Within scalar-relativistic ωB97M-V, an isolated pair of neutral Fe and Br atoms (lowest electronic state found, classical scattering by the repulsive part of the potential, by centre-of-mass energy) (remark: not checked against measurements) is found to have a momentum transfer cross-section σmt at a collision energy of 100 eV of 3.77 Å², a momentum transfer cross-section σmt at a collision energy of 300 eV of 2.36 Å², a momentum transfer cross-section σmt at a collision energy of 1000 eV of 1.27 Å² and a momentum transfer cross-section σmt at a collision energy of 3000 eV of 0.635 Å². Within RPBE on r2SCAN+rVV10 geometries, one Ga atom on free-standing pristine monolayer 1T-PtSe2 (remark: the same calculation in r2SCAN+rVV10 missed its lab check; may not be converged) is found to have a binding energy at the most stable site, relative to the free atom (positive = bound) of 1.93 eV and a ΔETS for atom permeation, referenced to the gas-phase atom of 0.47 eV. layered hexagonal GaN co-doped with 8.33 cat% Mg and 8.33 cat% Zr, held flat (stress-free, one quasi-random Ga40Mg4Zr4N48 cell) was studied in r2SCAN+rVV10 (remark: not checked against measurements), where its relative energy with respect to the wurtzite phase equals 338.6 meV per formula unit. An N atom (bonded to H and 2 C, and to Hf of the surface) of intact adsorbed HNMe2 on amorphous HfO2 with 6.7 OH per nm² (coverage 0.84 per nm²) was studied in HSE06 ΔSCF on r2SCAN+rVV10 geometries (remark: its lab check passed, but had no case like this; one small patch, and a learned potential made the glass), where its N 1s core-level binding energy (CLBE, from the surface's pre-adsorption vacuum level, aligned to one measured peak) equals 404.84 eV. Within B3LYP-D4/C-PCM with no outer waters, [Hf(C2H4NO2)(OH)5]2− in water (pentagonal bipyramidal, singlet, ligand bound by 1 amine N and 1 carboxyl O; ligand, in any protonation state: glycinate) is found to have a r(Hf–O_carboxyl) of 2.342 Å, a r(Hf–N_amine) of 2.458 Å, a shortest Hf–O(hydroxo) bond distance of 2.105 Å and a max. hafnium–hydroxide bond length r(Hf–OH) of 2.139 Å. the decomposition of surface-bound CH2CHC(C)O to surface-bound CHCHC(C)O and hydrogen adatom on Ru(10-15) was studied in harmonic transition-state theory on optB88-vdW//rev-vdW-DF2 (remark: the same calculation in rev-vdW-DF2 missed its lab check on barriers), where its log10 of the forward rate constant in s⁻¹ at 200 °C equals 3.9, its log10 of the forward rate constant in s⁻¹ at 300 °C equals 5.5, its log10 of the forward rate constant in s⁻¹ at 400 °C equals 6.6 and its log10 of the backward rate constant in site⁻¹ s⁻¹ at 300 °C and unit coverages equals 5.9. The reaction butanal → C4H7O* + H* (as an enolate) on m-ZrO2(-111) hydroxylated with 4.5 bridging OH nm⁻² (1.33 nm² cell) was studied in r2SCAN+rVV10 (remark: this method missed its lab check on barriers; includes a rearrangement of the surface), where its activation barrier from the adsorbed state equals 0.56 eV. BuNH2 adsorbed on bare RuO2(110) (coverage 0.85 per nm², intact) was studied in r2SCAN+rVV10 (remark: the slab's magnetism is unchecked; the slab's magnetism is probably much exaggerated), where its adsorption-induced deformation energy of the surface equals 0.14 eV, its deformation energy of the adsorbate equals 0.20 eV, its interaction energy between the distorted adsorbate and distorted surface equals -2.98 eV and its change in nonlocal dispersion energy on adsorption equals -0.58 eV. the gas-phase association complex of WF6 and Si(NH2)4 preceding formation of W(NHSi(NH2)3)F5 with loss of HF (singlet; second reactant: a molecular model of an amino group; surface modeled: silicon nitride) was studied in PBE0-D3(BJ)//ωB97X-D3(BJ) (remark: not checked against measurements), where its enthalpy relative to the separated reactants at 298 K equals -47.1 kJ/mol. Within r2SCAN, an O atom (bonded to 1 In, 1 Ga and 1 Zn; 2.70 Å from the defect) at an O vacancy holding one H (charge +1; as H on metal; the missing O was bonded to 3 In and 1 Ga; nearest metals In at 1.9 Å, In at 2.1 Å, Ga at 2.4 Å, In at 2.4 Å and Ga at 3.3 Å) in a-InGaZnO4 (remark: such values missed their lab check; a learned potential made the glass; includes a lasting rearrangement of the glass; the sign means little, as η is near 1) is found to have a ¹⁷O quadrupole coupling C_Q (eQV_zz/h) of 4.72 MHz and an asymmetry ηQ of the quadrupole coupling tensor of 0.91. BCl3 adsorbed on fluorinated bixbyite Y2O3(111) with 3.1 bridging F per nm² (coverage 0.52 per nm², intact) was studied in ωB97M-V//r2SCAN+rVV10 (remark: not checked against measurements), where its adsorption energy (negative if bound) equals -3.14 eV. A C atom (bonded to 3 H and N) of intact adsorbed HNEtMe on adsorbate-free Si(100) with buckled Si-Si dimers in a p(2×2) arrangement (coverage 0.85 per nm²) was studied in PBEsol ΔSCF on r2SCAN+rVV10 geometries (remark: not checked against measurements), where its core-level C 1s binding-energy shift (relative to C bonded to 3 H and N in gaseous HNEtMe) equals -0.02 eV. Within CCSD(T)//PBE0-D3(BJ), the gas-phase reaction ZnMe(OiPr) → Zn(OiPr) + Me (remark: the same calculation in ωB97M-V missed its lab check) is found to have a bond dissociation energy at 298 K (as an enthalpy) of 324.3 kJ/mol. an interstitial H2 molecule in amorphous In-Zn oxide (In:Zn = 2:1) (mean over sites beside voids, Fermi level at the conduction band minimum, against H2 gas) was studied in DD-PBE0 (remark: a learned potential made the glass; not checked against measurements), where its formation energy (charge 0, where H2 splits as it settles) equals -0.20 eV and its ΔEf of undissociated H2 in the 0 charge state equals 0.35 eV. O-covered W(110) at a coverage of 28.3 O atoms/nm², starting from the clean surface (0.85 nm² cell) was studied in r2SCAN+rVV10 (remark: a rebuilt layer, which a real surface needn't reach), where its number of back bonds broken in the simulation cell equals 20. The reaction benzaldehyde → C7H5O* + H* (by C-H scission, on the surface's metal atoms) on bare TiN(100) surface (1.16 nm² cell, gas at 10 Pa) was studied in transition-state theory on optB88-vdW//r2SCAN+rVV10 (remark: r2SCAN+rVV10 missed its lab check on sticking probabilities; assumes that the H is carried off; the product is barely a minimum), where its log10 of the site-normalized net reaction rate in s⁻¹ at 150 °C, with competing channels neglected equals -7.1, its log10 of the site-normalized net reaction rate in s⁻¹ at 250 °C, with competing channels neglected equals -3.2, its log10 of the site-normalized net reaction rate in s⁻¹ at 350 °C, with competing channels neglected equals -0.5 and its log10 of the site-normalized net reaction rate in s⁻¹ at 450 °C, with competing channels neglected equals 0.7. Vacancy-mediated cobalt diffusion on the copper sublattice in fcc copper (path: the lowest for long-range travel) was studied in r2SCAN (remark: a rival form or path lies close; the same calculation in PBEsol missed its lab check), where its minimum eigenvalue of ΔPij = Pij(saddle) − ⟨Pij(ground state)⟩, averaged over orientations, P being the elastic dipole tensor (positive for expansion) equals -0.9 eV, its intermediate principal value of the saddle-point elastic dipole tensor relative to the orientation-averaged ground state (positive = expansive) equals 0.1 eV and its max. principal value of the migration dipole tensor, transition state minus orientational average of the ground state (> 0 for expansion) equals 5.9 eV. An O atom (in CH3O3S; bonded to S, and to In of the surface; one of 3 alike) of the adsorbed product of the step OH* + MeSO3H → O3SMe* + H2O on hydroxylated bixbyite In2O3(111), with 3.4 bridging OH per nm² (coverage 0.56 per nm²) was studied in PBEsol ΔSCF on r2SCAN+rVV10 geometries (remark: not checked against measurements; the product may have lower forms), where its O 1s binding energy minus that of O bonded to S in gaseous CH3SO3H equals -1.66 eV. an isolated neutral N–Os atom pair (lowest electronic state found, classical scattering by the repulsive part of the potential, by centre-of-mass energy) was studied in scalar-relativistic CCSD(T) (remark: not checked against measurements), where its momentum transfer cross-section σmt at a collision energy of 100 eV equals 2.61 Å², its momentum transfer cross-section σmt at a collision energy of 300 eV equals 1.66 Å², its momentum transfer cross-section σmt at a collision energy of 1000 eV equals 0.871 Å² and its momentum transfer cross-section σmt at a collision energy of 3000 eV equals 0.417 Å². An In atom (bonded to 6 O; 2.82 Å from the defect) at interstitial H (charge -1; as a hydroxyl; nearest metals In at 2.6 Å, In at 2.8 Å, Ga at 2.9 Å, Ga at 3.0 Å and Ga at 3.4 Å) in amorphous In-Ga mixed oxide with a molar In-to-Ga ratio of 1:2 was studied in r2SCAN (remark: not checked against measurements; a learned potential made the glass; metals trap two of the electrons, and in HSE06 such forms are almost never as stable as charge +1; without the cell's charged background, about 0.2 eV higher per unit of positive charge; with the core hole its sign may differ), where its initial-state contribution to the In 1s binding energy shift from the average over In atoms in the defect-free film equals 0.46 eV and its In 1s BE shift (initial state only, same atom, defective minus pristine) equals 0.17 eV. Within PBEsol, rutile TiO2 with 2 Ti replaced by Y and 1 oxygen vacancy in a supercell of 24 formula units (lowest arrangement found, stress-free, space group P1, the ideal rutile cell's axes a ≤ b, single domain at 0 K and fixed strain) (remark: the same calculation in r2SCAN+rVV10 missed its lab check; the rutile cell can't hold a distortion that may lower it; seems to include a switch that may be irreversible; the cell is polar, so this may be a frozen ferroelectric's response; undoped rutile TiO2 comes out much too soft) is found to have a differential permittivity along c averaged over fields from −1 to +1 MV/cm of 232, a field-induced polarization at 1 MV/cm along c (stiffer field polarity) of 15.46 μC/cm², a U_stored (1 MV/cm, E ∥ c, stiffer polarity) of 6.73 J/cm³, a field-induced polarization at 1 MV/cm along c (softer field polarity) of 25.40 μC/cm² and an electrostatic energy density stored under a field of 1 MV/cm applied in the softer sense of the c axis of 8.13 J/cm³. Within HSE06 (relaxed in HSE06), an O vacancy binding two H atoms in amorphous In-Ga-Zn-O (In:Ga:Zn = 4:1:1) (remark: a learned potential made the glass; not checked against measurements) is found to have a site-to-site variation (standard deviation) of the reaction energy per H, vacancy (q = +2) filled from H2 gas to give the filled vacancy (q = 0), Fermi level at CBM of 0.33 eV. wurtzite AlN with Sc on 8.33% of the cation sites ((0001) film at -2% biaxial strain, one quasi-random Al44Sc4N48 cell, lowest unconstrained path found for polarization reversal in 48 formula units) was studied in LDA (remark: not checked against measurements), where its transition-state energy for polarization switching, relative to the initial polar state equals 89.9 meV per formula unit. Within r2SCAN+rVV10, wurtzite AlN with Mg on 8.33% of the cation sites and Hf on 8.33% of the cation sites ((0001) film at +3% biaxial strain, one quasi-random Al40Mg4Hf4N48 cell) is found to have a mean atomic charge of Al from Bader analysis of 2.49 e, a mean atomic charge of Mg from Bader analysis of 1.70 e, a mean atomic charge of Hf from Bader analysis of 2.35 e and a mean atomic charge of N from Bader analysis of -2.42 e. Within ωB97M-V/SMD//B3LYP-D4, HF-induced splitting of Si(OH)2F-OSi(OH)3 (SiO2 model cluster) at its Si–O bond with H3O⁺ as co-reactant under aqueous conditions (3 further explicit waters, etchant at 1 mol/L, its parts already together, associative path) (remark: this method missed its lab check) is found to have a reactant complex (RC) electronic energy relative to infinitely separated reactants of -64.6 kJ/mol, a ΔE_elec of TS1 (Si–F formation, H transfer) vs. separated reactants of -37.4 kJ/mol, an electronic energy change from the separated reactants to the first intermediate (adduct) of -59.0 kJ/mol, an electronic energy change from the isolated reactants to transition state 2 (hydrogen transfer) of -49.4 kJ/mol, an electronic energy of the second reaction intermediate (adduct) measured from the reactants at infinite separation of -54.5 kJ/mol and an electronic energy ΔE of the third TS (rupture of the Si–O bond) measured from the isolated reactants of -45.7 kJ/mol. the gas-phase dissociative ionization e⁻ + pyridine → C5H4N⁺ (SMILES [c]1ccncc1) + H + 2 e⁻ was studied in B2GP-PLYP-D3(BJ)//ωB97X-D3(BJ) (remark: this method's mean absolute error is over its lab check's limit), where its 0 K thermochemical limit for the reaction equals 13.18 eV. Within ωB97X-D3(BJ), the transition state of the gas-phase reaction Hf(CH3O)3Cp + HOSiH2OSiH2OH → Hf(OSiH2OSiH2OH)(CH3O)3 + CpH (singlet path; second reactant: a molecular model of a pair of neighbouring silanols; surface modeled: silica) (remark: another of the model's groups binds in the highest saddle, which may lie too low) is found to have a r_H–C (forming bond) of 1.38 Å and a Mayer bond index for the forming H-C bond of 0.49. Within HSE06 ΔSCF on r2SCAN geometries, F on O's site next to a vacancy of O in α-Al2O3 (R-3c) (charge +1, atom: Al with 4 O at 1.85 to 2.04 Å and 1 F at 1.99 Å, 1.7 Å from the defect) (remark: such values missed their lab check, which had only other elements) is found to have a binding-energy shift of the Al 2p photoemission peak from its position in the defect-free material of 0.17 eV. An In atom (bonded to 6 O; 3.24 Å from the defect) at interstitial H (charge -1; as H on metal; nearest metals Zn at 1.7 Å, Zn at 1.7 Å, In at 3.0 Å, In at 3.2 Å and Ga at 3.3 Å) in a-In–Ga–Zn–O with cation ratio In:Ga:Zn = 3:1:2 was studied in r2SCAN (remark: such values missed their lab check, which had only other elements; a learned potential made the glass; the structure isn't a minimum in HSE06; usually not the lowest form at this charge; includes a lasting rearrangement of the glass), where its ¹¹⁵In quadrupolar coupling constant C_Q equals -105 MHz and its asymmetry ηQ of the quadrupole coupling tensor equals 0.52. SiBr* + H* → HBr* + Si* on tetragonal WSi2 (112), Si-terminated surface was studied in rev-vdW-DF2 (remark: this method missed its lab check), where its activation barrier from reactants adsorbed at infinite separation equals 1.41 eV. Within r2SCAN-D4/SMD//B3LYP-D4, the aqueous cleavage of the Si-N bond of Si(NH2)(OH)2-NH2 (a cluster model of silicon nitride) by OH⁻ (3 further explicit waters, etchant at 1 mol/L, associative path) (remark: this method missed its lab check; ωB97M-V's Si-N barriers are far below those from measured etch rates) is found to have a Gibbs energy of activation at 25 °C taken as the largest increase from the reactants or any preceding minimum of 48.5 kJ/mol and a per-bond log10 TST rate (rate in s⁻¹) for 1 M etchant at T = 25 °C of 4.3. body-centered cubic elemental tantalum ((111) top surface, current in that plane and perpendicular to [10-1], single crystal with fully diffuse surfaces) was studied in r2SCAN + a Boltzmann size-effect model, where its ρ_film (5 nm, 295 K) equals 17.9 micro-ohm cm, its ρ_film (10 nm, 295 K) equals 15.8 micro-ohm cm and its ρ_film (20 nm, 295 K) equals 14.8 micro-ohm cm.